Simulation summary

According to HSE06+D3, Al6Te2Se3S in P3m1 (ε_biax = +2% in the (0001) plane, all other strains zero) has a computed band gap of 1.82 eV.